DFT results

1. C [Fd-3m], at 15 GPa: DFT (PBEsol) (remark: without LO-TO splitting) highest optical phonon frequency at Γ 1351 cm^-1; vs measured: C (diamond, Fd-3m) at ambient pressure: highest zone-centre phonon 1332 cm⁻¹ (single crystal, T2g, Raman)